Simulation summary

## Ba₃(O₂)₄ [P1̄]
DFT (r2SCAN) results
total magnetic moment per atom: 0.00 μB/atom

## Mg2Hf2C [P-3m1], (0001) surface, slab: large
BEEF-vdW, on RPBE's structures results
adsorption energy ΔE_H calculated with the BEEF-vdW functional: -0.39 eV

## CaLa3Ga4 [Pmmn]
r2SCAN+rVV10 results
atomic volume: 27.1 Å3/atom

## Fe3Te4 [R-3], (10-11) surface
DFT (r2SCAN) results
vacuum work function: 4.75 eV

## Li₂PtGa(0001) surface [P6₃/mmc]
DFT (r2SCAN) results
vacuum work function: 2.85 eV

## Hf5Ge2N4 [R-3m]
DFT (r2SCAN) results
total magnetic moment per atom: 0.00 μB/atom

## CoNi₂OsRh₂Pt₄ [P4mm]
DFT (r2SCAN) results
remark: the magnetic order is undecided
total magnetic moment per atom: 0.00 μB/atom

## TaFeGe(210) surface [F4̄3m]
DFT (r2SCAN) results
surface energy γ: 2.17 J/m^2